r²SCAN+rVV10 with HSE06 band edges predicts that monolayer MoTe2 contacted by Ti3C2Cl2 (remark: this method failed a lab check: a barrier's change between two contacts, against spectra) has an n-type barrier height of 0.881 eV and a p-type barrier height of 0.495 eV.